SrYBO4 (P21/m) was studied in r2SCAN, where its hole effective mass along the b axis equals 0.89 m0, its m*_h (22° off [101]) equals 7.2 m0 and its m*_h (4° off [10−1]) equals 22 m0. C7H5CuN5O3 (P-1, no. 2) was studied in r2SCAN+rVV10, where its B_0 equals 19 GPa. Within r2SCAN+U, Ce2BaO4 (Pnma, no. 62) is found to have a b-axis electron effective mass of 0.65 m0, an electron effective mass along [001] of 0.82 m0 and a conduction-band effective mass along a of 1.1 m0. Within r2SCAN+rVV10, C19H15FO2 (P-1, no. 2) is found to have a F-site V_zz of 27.4 ×10²¹ V/m² and a (V_xx − V_yy)/V_zz at the F site of 0.19. RuZnTlF6 (Imma, no. 74) was studied in r2SCAN, where its calculated E_g equals 0.7 eV. ErAsTe (Pnma, no. 62) was studied in r2SCAN, where its elastic shear modulus equals 48.0 GPa, its elastic modulus equals 118 GPa, its Poisson's ratio σ equals 0.23, its crystallographic density D_x equals 8.28 g cm⁻³, its bulk modulus of elasticity equals 71.6 GPa and its universal anisotropy index (5G_V/G_R + K_V/K_R − 6) equals 0.24. Within HSE06, BiFe2Nb2Sb (Pm, no. 6) is found to have a calculated E_g of 1.3 eV. Within r2SCAN shifted to the HSE06 gap, UPdSr2O6 (C2/m, no. 12) is found to have an index of refraction at 14° to the a-axis for a wavelength of 589 nm of 2.10, a n_b(589 nm) of 2.27 and a n(589 nm) at 10° from c of 2.27. Within r2SCAN, BiAgLaO (P4/nmm, no. 129) is found to have an average atomic basin volume of lanthanum from Bader analysis of 21.2 Å3, an average atomic basin volume of silver from Bader analysis of 20.9 Å3, an average atomic basin volume of bismuth from Bader analysis of 37.9 Å3 and an average atomic basin volume of oxygen from Bader analysis of 14.0 Å3. RbK2PuBr6 (P21/c) was studied in HSE06, where its calculated E_g equals 3.6 eV. Within r2SCAN, Ca10Al6Ge9 (R-3m) is found to have a B_0 of 53 GPa. Bi4CoFe3O12 (P1) was studied in r2SCAN+U shifted to the HSE06 gap, where its index of refraction at 33° to the a-axis for a wavelength of 589 nm equals 2.54, its RI at 589 nm (vibration direction 45° from b) equals 2.63 and its n (λ = 589 nm, E along another direction 45° from b) equals 2.72.